First-principles data

formation of [Mn(C2H2N3)(H2O)5]⁺ from [Mn(H2O)6]²⁺ and C2H2N3⁻ with release of H2O in aqueous solution, ligand, in any protonation state: 1,2,4-triazole; ωB97M-V/SMD//B3LYP-D4 with no outer waters (remark: this method missed its lab check; the method's mean absolute error on like measurements is 8.1 log units); binding constant expressed as log10 K at 25 °C 7.8; standard Gibbs free energy of reaction at 25 °C -44.8 kJ/mol
AlH2(CH3) adsorbed on the Al/Ir-terminated IrAl(110) surface; rev-vdW-DF2 (remark: a bond is so stretched that an adsorbate may be little more than its pieces); d(Al_ads–Ir_surf), shortest 2.46 Å; shortest aluminum-aluminum bond from adsorbate to surface 2.83 Å; d(H_ads–Ir_surf), shortest 1.64 Å; d(Al–C) in the adsorbate 1.94 Å; d(C–H) in the adsorbate 1.10 Å
pristine Cu(111), ordered monolayer of the amine C10H6F17N (R-NH2 → RNH2*, R = 1H,1H,2H,2H-perfluorodecyl), 1-molecule cell, 2.6 molecules/nm²; rev-vdW-DF2 (remark: not checked against measurements); grafting energy per molecule from the vapour onto the ungrafted surface (favourable when negative) -1.34 eV; monolayer formation energy per unit area from the uncoated surface and the gas (negative if favourable) -3.5 eV/nm²; φ (uncoated substrate) 5.08 eV
dehydrated amorphous SiO2 with 1.4 free OH groups per nm² and strained, exposed Si atoms, reaction BCl3 → BCl2* + Cl*, A = 1.45 nm² per cell; optB88-vdW//r2SCAN+rVV10 (remark: not checked against measurements; one patch of a glass that a learned potential made; the slab has a lower form); E(adsorbed products) − E(separated reactants) -1.85 eV